HSE06 predicts that LaPS4 in No. 11 has a calculated band gap of 2.42 eV.
r²SCAN gives Ca2Pd7Pt2Sr in No. 166 (remark: metallic, and in good metals electrons carry most of the heat) a Pugh ratio (K/G) of 3.21, a longitudinal wave velocity of 4.18 km/s, a shear sound velocity of 1.96 km/s, an average sound velocity of 2.21 km/s, a Debye temperature TD of 248 K and a κ_min of 0.64 W/(m K).
r²SCAN predicts that K4O5Pu in No. 2 has a hole effective mass at 2° from [111] of 14 m0.
r²SCAN gives Hf2MnNb in No. 123 an E_form of 0.04 eV per atom.